Simulation summary

Compound; Space group; Theory; Formation energy [eV/atom]
C2HfMo; R-3m; r²SCAN; -0.52